formula & case & theory & remark & result \\
\hline
Pca2₁ ZrO2 with 3.12% Ni on cation sites, compensated by vacancies on 1.56% of O sites & stress-free, one SQS (Zr31NiO63), homogeneous switching, polar layers become spacers and spacers become polar & r²SCAN+rVV10 & not checked against measurements & ferroelectric switching energy barrier 46.9 meV per formula unit; end-point energy difference of the switching path (final minus initial) at fixed dopant arrangement 22.1 meV per formula unit; spontaneous polarisation along c, taken as half the switched charge 49.6 μC/cm² \\
polar orthorhombic (Pca21) ZrO2 with Al on 3.12% of the cation sites, Gd on 3.12% of the cation sites and compensating vacancies on 1.56% of the O sites & stress-free, one quasi-random Zr30AlGdO63 cell, uniform polarization reversal with oxygen crossing the cation planes, through Pbcm & HSE06 on r²SCAN+rVV10 geometries & not checked against measurements & ferroelectric switching energy barrier 147.7 meV per formula unit \\
wurtzite-structure Al0.75Sc0.25N with 8.33% of its cation sites occupied by Ga & (0001) film, in-plane biaxial strain 0%, a single quasi-random Al32Sc12Ga4N48 configuration, best (lowest) unconstrained path found for reversing P in 48 f.u. & r²SCAN & not checked against measurements & ferroelectric switching energy barrier 74.3 meV per formula unit \\
polar orthorhombic (Pca21) HfO2 with La on 6.25% of the cation sites, Y on 6.25% of the cation sites and compensating vacancies on 3.12% of the O sites & stress-free, one quasi-random Hf28La2Y2O62 cell, lowest unconstrained path found for polarization reversal in 32 formula units & GGA-PBEsol & not checked against measurements & ferroelectric switching energy barrier 9.0 meV per formula unit \\